Compound  Case  Theory  Remark  Result
(2×1)-reconstructed Ge(100) surface with each dimer atom capped by one Cl  surface Ge atom (bonded to 4 Ge; 3.3 Å below the surface's top heavy atom; one of 8 alike)  r2SCAN ΔSCF on r2SCAN+rVV10 geometries  a 3p hole stands in for the 3d one  Ge 3d5/2 XPS binding energy on the vacuum scale with single-line experimental calibration 35.17 eV; E$_B$(Ge 3d5/2) − E$_B$(substrate Ge 3d5/2) -0.07 eV; Ge 3d5/2 XPS shift due to initial-state effects, measured from the substrate's own peak -0.09 eV; final-state relaxation term in BE(Ge 3d5/2) − BE(substrate Ge 3d5/2) 0.02 eV
Si$_{0.5}$Ge$_{0.5}$(100)-(2×1):Cl with one Cl per dimer atom  -  r2SCAN ΔSCF on r2SCAN+rVV10 geometries  one random arrangement of the alloy; a 3p hole stands in for the 3d one  Ge 3d5/2 binding energy (interior line, about 6 Å deep, referenced to the vacuum level, calibrated to one measured line) 34.98 eV